Task: estimate the r²SCAN result for HfTi₂C₃ (hafnium titanium carbide) (P-3m1, No. 164).
Answer: C11 504 GPa, C12 126 GPa, C13 130 GPa, C33 498 GPa, C44 191 GPa and C14 3.2 GPa

Task: estimate the r2SCAN+rVV10 result for C₁₅H₁₇AgN₂O₂S (P-1, No. 2).
Answer: C45 -0.5 GPa, C46 -2.2 GPa and C56 4.1 GPa

Q: What does r²SCAN give for α-Li₂MnS₄Sn?
A: The C11 is 64.9 GPa, the C12 is 31.1 GPa, the C13 is 25.8 GPa, the C22 is 56.6 GPa, the C23 is 24.5 GPa and the C33 is 70.7 GPa.

Task: estimate the r2SCAN+rVV10 result for S₃SeTaTl₃ (R3m, No. 160).
Answer: C11 36.2 GPa, C12 18.7 GPa, C13 25.2 GPa, C33 34.2 GPa, C44 16.2 GPa and C14 -5.9 GPa

Q: What does r²SCAN give for the Sc-Zn-Al compound ScZnAl₂ (Ama2, No. 40)?
A: The C44 is 45.8 GPa, the C55 is 67.7 GPa and the C66 is 64.1 GPa.

Task: estimate the r²SCAN result for Ho₃WB₇ (holmium tungsten boride) (Cmcm, No. 63).
Answer: C44 174 GPa, C55 201 GPa and C66 173 GPa

Task: estimate the r2SCAN+U result for BaFeSn2F8 (P-1).
Answer: C24 0.2 GPa, C25 -1.9 GPa, C26 7.2 GPa, C34 -1.0 GPa, C35 -11.0 GPa and C36 5.0 GPa

Q: What does r²SCAN give for Bi₆RuO₁₂ (bismuth ruthenium oxide) (P-1, No. 2)?
A: The C45 is 19.9 GPa, the C46 is 13.1 GPa and the C56 is 9.2 GPa.

Task: estimate the r2SCAN+rVV10 result for La₃ScO (lanthanum scandium oxide) (Pm-3m, No. 221).
Answer: C11 95.2 GPa, C12 41.7 GPa and C44 35.5 GPa

Q: What does r²SCAN give for the La-Ir-Zn compound LaIrZn₁₁ (C2/m, No. 12)?
A: The C46 is -1.0 GPa.

Q: What does r²SCAN give for the Th-Al compound Th₂Al₇ (Pbam, No. 55)?
A: The C44 is 58.3 GPa, the C55 is 65.0 GPa and the C66 is 49.8 GPa.

Q: What does r²SCAN give for ordered Ba₀.₅Sr₀.₅AgSF (P4mm, No. 99)?
A: The C11 is 112 GPa, the C12 is 33.8 GPa, the C13 is 46.0 GPa, the C33 is 77.8 GPa, the C44 is 31.7 GPa and the C66 is 24.6 GPa.

Task: estimate the r²SCAN result for Y₃GaC₃ (yttrium gallium carbide) (Pmma, No. 51).
Answer: C44 51.5 GPa, C55 52.8 GPa and C66 48.1 GPa

Q: What does r2SCAN+rVV10 give for ordered Ba₂SiTe₂.₅Se₁.₅ (P1, No. 1)?
A: The C45 is 0.0 GPa, the C46 is -0.1 GPa and the C56 is 2.2 GPa.

Q: What does r²SCAN give for the Y-Nb-Al compound YNbAl₄ (F-43m, No. 216)?
A: The C11 is 234 GPa, the C12 is 52.7 GPa and the C44 is 81.1 GPa.

Q: What does r²SCAN give for the W-Pd-Au compound WPdAu (P4/nmm, No. 129)?
A: The C11 is 375 GPa, the C12 is 106 GPa, the C13 is 163 GPa, the C33 is 236 GPa, the C44 is 37.5 GPa and the C66 is 14.3 GPa.

Task: estimate the r²SCAN result for the Ti-Fe-Ni compound Ti₈FeNi₃ (P4/mmm, No. 123).
Answer: C11 266 GPa, C12 90.6 GPa, C13 119 GPa, C33 204 GPa, C44 75.7 GPa and C66 59.6 GPa

Q: What does r²SCAN give for Ag₂BS₄Sr (I-42m, No. 121)?
A: The C11 is 112 GPa, the C12 is 56.4 GPa, the C13 is 45.0 GPa, the C33 is 76.8 GPa, the C44 is 23.9 GPa and the C66 is 29.2 GPa.

Q: What does r²SCAN give for the Mg-Ni-Rh compound MgNiRh (Imma, No. 74)?
A: The C44 is 83.2 GPa, the C55 is 96.5 GPa and the C66 is 56.5 GPa.

Task: estimate the r²SCAN result for K₂MoO₄ (potassium molybdate) (C2/m, No. 12).
Answer: C46 0.8 GPa

Task: estimate the r²SCAN result for MgNa₂O₁₂Si₅ pyroxene.
Answer: C44 93.1 GPa, C55 74.6 GPa, C66 69.5 GPa, C15 -33.3 GPa, C25 -7.5 GPa and C35 -2.8 GPa

Q: What does r2SCAN+rVV10 give for C₁₃H₁₃NO₂ (P2₁, No. 4)?
A: The C44 is 5.1 GPa, the C55 is 7.7 GPa, the C66 is 6.0 GPa, the C15 is -5.0 GPa, the C25 is 0.3 GPa and the C35 is -4.6 GPa.

Task: estimate the r²SCAN result for Ca3Si2O7 (P21/c).
Answer: C46 -3.3 GPa

Q: What does r²SCAN give for BHf₆P₂ (P-62m, No. 189)?
A: The C11 is 297 GPa, the C12 is 89.0 GPa, the C13 is 104 GPa, the C33 is 262 GPa and the C44 is 122 GPa.